DFT results

amorphous GeSe2, reaction Se-Se + HF → Se-F + H-Se of one molecule with one Se-Se bond, at one 2.36 Å bond picked as typical, with the attacked Se bonded to 1 Se and 1 Ge, and the leaving Se to 1 Ge and 1 Se at an angle of 98° to the bond, at the transition state by r2SCAN+rVV10 (remark: a learned potential made the glass; the attacked bond doesn't fully break; a higher saddle may lie on the way) -> Bader atomic charge Q of the attacked selenium centre 0.19 e, Bader effective charge of the departing Se atom -0.04 e, q_Bader(F of the molecule) -0.69 e, transferred-H Bader charge 0.02 e